Crystal; System; Theory; Remark; Result
α-cristobalite SiO2(101) with a surface chlorine density of 4.9 nm⁻²; etch step (*O)3SiCl + HCl(g) + H2O(g) → (*O)2SiCl2 + *OH + H2O(g) (HCl breaking the Si-O back bond, with H2O as the proton's relay), simulation box with 1.63 nm² in-plane area; HSE06-D3(BJ)//r2SCAN+rVV10 with a ωB97M-V cluster correction; not checked against measurements; "total adsorption energy of the two co-adsorbed reactants (negative for exothermic adsorption) -0.58 eV; relative energy of the separated products (separated reactants = 0) 1.31 eV; adsorbed product complex energy with respect to the isolated reactants 0.90 eV"
β-Si3N4(0001) with 6.0 NH2 and 6.0 NH per nm²; etch step (*N)2(*NH)Si(NH2) + HF(g) + HF(g) → (*N)(*NH)SiF(NH2) + *NH + HF(g) (HF breaking the Si-N back bond (to *N), with a second HF as the proton's relay), 1.50 nm² cell; ωB97M-V//r2SCAN+rVV10; "not checked against measurements; a proton is already shared or passed in the adsorbed state"; total adsorption energy of both molecules before reaction, negative if bound -1.40 eV